| formula | space group | method | ΔE_f [eV atom⁻¹] |
|---|---|---|---|
| Li₂NiFe₂O₅ | Cmcm, No. 63 | r²SCAN+U | -1.79 |
| ScOs₃B₄ | P6₃/m, No. 176 | r2SCAN | -0.36 |
| MnTiO₄ | I4₁md, No. 109 | r2SCAN | -2.64 |
| Ac₂CuFeO₆ | R-3, No. 148 | r²SCAN+U | -2.62 |